Simulation summary

| Crystal | Symmetry | Case | Theory | Result |
|---|---|---|---|---|
| AgBO2 | C2/c | - | PBEsol | hole mass (harmonic mean over directions) 1.795 m_e; shear modulus (Hill average) 26.13 GPa; Young's modulus (Hill average) 70.90 GPa; Poisson's ratio (Hill average) 0.356; longitudinal speed of sound in a polycrystal 4.755 km/s |
| Sc2GaSn3 | I41/amd | (001) surface, 15.1 Å film | PBEsol | density of states within about 0.2 eV of the Fermi level 0.532 states/eV per atom |
| TiZn6 | R-3m | (0001) surface, 13.8 Å film | r2SCAN+rVV10 | density of states within about 0.2 eV of the Fermi level 0.473 states/eV per atom |
| hexagonal ScCr6Ge6 | No. 191 | (10-11)-oriented surface, film thickness 11.5 Å | SevenNet-l3i5 (machine-learned potential) | surface energy 1.62 J/m2 |